F-modified α-Al$_2$O$_3$(0001) (O → 2 F, 10.2 nm⁻², from the bare surface), recoil ejection of AlF from the surface, Al at z$_{top}$ − 2.74 Å (z$_{top}$ = highest atom), AlF kicked as one unit along the outward normal with its shared ligands, bonded to the surface via 1 Al-O, 3 Al-F and 1 F-Al, A = 1.37 nm², T = 0 K, 19.17 eV recoil, single trajectory by r2SCAN molecular dynamics => AlF$_3$ exit angle relative to the normal as it clears the surface 19 degrees, in-plane centre-of-mass kinetic energy of the AlF$_3$ group as it comes free 0.05 eV, kinetic energy of AlF$_3$ in its center-of-mass frame as it clears the surface 2.21 eV, substrate kinetic energy as AlF$_3$ escapes from the surface 4.21 eV, largest slab-atom displacement at the moment the ejected AlF$_3$ comes clear 4.09 Å
amorphous SiO2 with 1.4 free OH per nm², recoil ejection of Si(OH) from the surface, kick along the outward normal to the group Si(OH) as a whole, which has 3 Si-O bonds to the surface and whose Si lies 1.05 Å below the highest atom, 1.45 nm² cell at 0 K, one trajectory after a recoil of 20.29 eV by r2SCAN molecular dynamics (remark: a learned potential made the glass) => SiO$_2$(OH) exit angle relative to the normal as it clears the surface 39 degrees, in-plane centre-of-mass kinetic energy of the SiO$_2$(OH) group as it comes free 0.82 eV, kinetic energy of SiO$_2$(OH) in its center-of-mass frame as it clears the surface 2.00 eV, substrate kinetic energy as SiO$_2$(OH) escapes from the surface 2.06 eV, largest slab-atom displacement at the moment the ejected SiO$_2$(OH) comes clear 1.86 Å